When TiCaLi$_2$O$_4$ in I-42m is calculated with r²SCAN, of the electrons alone, at long wavelengths, the RI is 1.877 and the refractive index anisotropy (Δn) is 0.009.